DFT results

When Ir(hfac) adsorbed on Ir(111) (hfac: hexafluoroacetylacetonate) is calculated with rev-vdW-DF2, the shortest bond from adsorbate Ir to surface Ir is 2.48 Å, the longest Ir-O bond length in the adsorbate is 2.06 Å, the longest O-C bond length in the adsorbate is 1.28 Å, the d_max(C-C) within the adsorbate is 1.54 Å and the d(C–F) in the adsorbate is 1.35 Å.